Calculated properties

At the DFT-r2SCAN level, rhombohedral Pd4Ag (space group R-3m, #166) (remark: without LO-TO splitting) shows a maximum zone-center phonon frequency (no LO-TO splitting) of 208 cm^-1.